iron carbide (010)/rhombohedral alumina(01-12) | r2SCAN+rVV10 with HSE06 band edges (remark: this method failed a lab check: a barrier's change between two metals on one substrate) | electron barrier height: 4.30 eV | hole barrier height: 3.89 eV
bismuth trifluoride (010)/Ca4As2O(001) interface | r2SCAN+rVV10 with HSE06 band edges | valence band offset (BiF3 relative to Ca4As2O): -4.64 eV